Calculated properties

SnGeSb4Se8, sheet | PBEsol | mean distance to the nearest neighbour 2.788 Å | height between the outermost atoms 10.20 Å | lattice constant a 4.008 Å | lattice constant b 6.965 Å | mean distance from Se to its 3 nearest neighbours 2.819 Å